{"compound": "trigonal Sr6N3Br2F", "space_group": "P-3m1, no. 164", "method": "r²SCAN", "volumetric mass density [g/cm3]": 4.58, "energy relative to the most stable decomposition products [meV per atom]": 6, "cohesive energy [eV/atom]": 4.09}
{"compound": "tetragonal NaAlSe2", "space_group": "I4/mcm, no. 140", "method": "r2SCAN+rVV10", "volumetric mass density [g/cm3]": 3.82, "energy relative to the most stable decomposition products [meV per atom]": 11, "cohesive energy [eV/atom]": 3.77}
{"compound": "cubic NaLi2Sb", "space_group": "F-43m, no. 216", "method": "r²SCAN", "volumetric mass density [g/cm3]": 3.12, "energy relative to the most stable decomposition products [meV per atom]": 119, "cohesive energy [eV/atom]": 2.27}
{"compound": "orthorhombic Mn2FeB4", "space_group": "Immm, no. 71", "method": "r²SCAN", "volumetric mass density [g/cm3]": 6.05, "cohesive energy [eV/atom]": 5.40, "Fermi-level density of states [per eV per atom]": 0.344}